Simulation summary

At the HSE06 (relaxed in HSE06) level, hydrogen interstitial (H_i) in amorphous In-Zn oxide with In:Zn = 2:1 (mean over samples, Fermi level at the conduction band minimum, against ½H2) (remark: a learned potential made the glass; the activation energy is too high, to judge by measurements) shows a sum of the lowest formation energy and the long-range migration barrier, charge +1 of -0.21 eV.
At the r2SCAN+rVV10//rev-vdW-DF2 level, SiH2Cl on EtCp-precovered (1.9 nm⁻²) Co/Si-terminated CoSi(100) (1.56 nm² cell) (remark: the same calculation in rev-vdW-DF2 missed its lab check on clean surfaces; the slab's lower magnetic state isn't used; the clean surface's cell may differ in width) shows a change in adsorption energy relative to the clean surface (positive = weaker binding) of 0.12 eV.